* O3-NiLiO2, ε_biax = +1.2% in the (0001) plane: WC magnetic moment 0.25 Bohr magnetons per atom